Computed values

Formula, Symmetry, System, Method, Remark, Isotropic hyperfine coupling constant of ¹⁷⁷Hf [MHz], Axial part (A∥ − A_iso)/2 of the ¹⁷⁷Hf hyperfine tensor [MHz]
HfZrO4, Pc, "F on O's site next to Ta on Hf's site, polar orthorhombic phase, Hf and Zr in alternate (001) planes, charge -1, spin 1/2, on the O site with 2 Hf and 2 Zr at a mean 2.19 Å, about C1 symmetry, nucleus: Hf with 7 O at 2.09 to 2.29 Å, 3.32 Å from the atom with the most spin", PBEsol on HSE06 geometries, hardly checked against measurements for such a metal; this charge is never the stable one; the isotropic part lacks core polarization, -6.11, 1.78